{"formula": "lithium cobaltate (LiCoO2)", "sg": "P63mc", "xc": "PBE", "remark": "doubtful", "calculated smallest valence-to-conduction band gap at the same k-point [eV]": 0.950}
{"formula": "chalcopyrite zinc germanium diphosphide", "sg": "I-42d", "xc": "optB88-vdW", "electron effective mass m* [m_0]": 0.08}
{"formula": "SbTaCl8", "sg": "Cmmm", "case": "pressurized to 0.5 GPa", "xc": "PBE+D3(BJ)", "electron effective mass m* [m_0]": 0.57}
{"formula": "Ag2Al2SeS3", "sg": "C2", "case": "biaxially strained by -1.5% in the (001) plane", "xc": "PBEsol", "electron effective mass m* [m_0]": 0.19}
{"formula": "La3Ni2Ge3", "sg": "Cmcm", "xc": "PBE", "E_f [eV/atom]": -0.72}
{"formula": "CsKBrI", "sg": "P4mm", "case": "(100) plane strained biaxially by +2%, remaining dimensions unchanged", "xc": "HSE06@PBE", "calculated energy gap [eV]": 4.90}
{"formula": "In2SeS", "case": "nanosheet, uniaxially strained in-plane by +4%, normal to a shortest lattice vector", "xc": "PBE0@PBE", "calculated energy gap [eV]": 2.93}
{"formula": "AlSr2VO6", "sg": "P4/mmm", "xc": "PBE", "calculated energy gap [eV]": 0.00}
{"formula": "δ-WN", "sg": "P-6m2", "case": "+0.8% biaxial strain in the (0001) plane", "xc": "r2SCAN", "near-Fermi-level density of states (DOS, window half-width ≈ 0.2 eV) [states/eV per atom]": 0.500, "mean carrier speed at the Fermi energy [10⁵ m/s]": 7.107}
{"formula": "W3VS4Te4", "sg": "Pm", "xc": "PBE+D3(BJ)", "E_f [eV/atom]": -0.48}
{"formula": "SbVTe4", "case": "nanosheet, +3% in-plane uniaxial strain perpendicular to the shortest lattice vector, other dimensions fixed", "xc": "PBEsol", "near-Fermi-level density of states (DOS, window half-width ≈ 0.2 eV) [states/eV per atom]": 0.531, "degree of spin polarisation around E_F [%]": 36.94, "maximum spin magnetic moment on a single atom [Bohr magnetons]": 1.184}
{"formula": "Sb4S3Se3", "sg": "P21/m", "case": "biaxially strained by -1% in the (001) plane", "xc": "PET-MAD-S 1.6+D3(BJ) (machine-learned potential)", "cell volume per atom [A^3/atom]": 25.9}